1. α-cristobalite SiO2 (101) with silanol number α_OH = 4.9 nm⁻² (single silanols), C atom (in a molecule with no bond to the surface; bonded to H, 2 C and Ir; one of 8 alike) of intact adsorbed (1,3-cyclohexadiene)(methylcyclopentadienyl)iridium, coverage 0.61 per nm²: HSE06 ΔSCF on r2SCAN+rVV10 geometries (remark: not checked against measurements) core-level C 1s binding-energy shift (relative to C bonded to H, 2 C and Ir in gaseous Ir(MeCp)(chd), a mean over 8 such atoms) 0.05 eV